Computed values

Crystal; Space group; System; Functional; Remark; Result; expt.
Sr2LaRuO6; R-3; Hf substituting for La, 1 in 4; DFT (PBEsol); not the ground state; "lattice constant a 5.853 Å; lattice constant c 14.10 Å; mean distance from the doped site to its 6 nearest neighbours 2.095 Å; change in volume per atom -3.901 %"; -
ordered Sc₀.₅In₀.₅N; #123; (110) slab, 9.1 Å film; DFT-LDA; doubtful: it includes the strain energy of another functional's geometry; surface energy 1.2 J/m2; -
ordered Hf₀.₅Ti₀.₅Si; #11; (010) slab, 3.7 Å film; DFT (PBEsol); -; density of states within about 0.2 eV of the Fermi level 0.756 states/eV per atom; -
Se; #152; Sb_Se center, 5.56% Sb; PBE+D3(BJ); -; "lattice constant a 4.049 Å; lattice constant c 5.156 Å; mean distance from the doped site to its 2 nearest neighbours 2.661 Å; change in volume per atom -0.492 %"; -
alpha-LiAlO₂; -; (112̄0) slab, 7.1 Å film; DFT (PBE); -; calculated band gap 3.3 eV; -
monoclinic In₂Ge₂O₇; -; -; DFT (PBE); -; formation energy -1.6 eV/atom; -
NaInO₂; #166; (101̄0) slab, 5.7 Å film; CHGNet 0.3.0 (machine-learned potential); -; surface energy 1.3 J/m2; -
HgTe; F-43m; (110) surface, 9.2 Å film; DFT (PBEsol); -; ionization energy 4.9 eV; HgTe (F-43m): ionisation energy 5.5 eV (photoelectric threshold)